{"formula": "NbCo4Cu", "sg": "F-43m", "xc": "PBEsol", "reflectance at 589 nm [%]": 62.63, "refractive index at 589 nm": 3.327, "refractive index at 193 nm": 0.947}
{"formula": "InSb2", "sg": "P6/mmm", "xc": "PBEsol", "volume [Å³/atom]": 26.9}
{"formula": "ordered ZrCuSn0.5Si0.5P", "sg": "P-4m2", "xc": "PET-MAD-S 1.6 (machine-learned potential)", "formation energy [eV/atom]": -0.67}
{"formula": "WMoRuRh", "sg": "P4mm", "case": "(1,1) superlattice", "xc": "PET-OMat-S (machine-learned potential)", "bulk modulus [GPa]": 269}